DFT results

According to r2SCAN, GaN (P63mc) with Si on 2.78% of the Ga sites (1.2×10²¹ cm⁻³) (periodic array of neutral dopants, at the undoped r2SCAN lattice, site symmetry 3m) (remark: not checked against measurements) has an average bond length around Si of 1.783 Å, a Si off-centering distance of 0.00 Å and a mean bond distance between the atom to be replaced and its first neighbours in the perfect host crystal of 1.948 Å. According to r2SCAN, InAs (F-43m) with Si on 1.56% of the As sites (2.8×10²⁰ cm⁻³) (periodic array of neutral dopants, at the undoped r2SCAN+rVV10 lattice, site symmetry -43m) (remark: not checked against measurements) has an average bond length around Si of 2.552 Å, a Si off-centering distance of 0.00 Å and a mean bond distance between the atom to be replaced and its first neighbours in the perfect host crystal of 2.634 Å.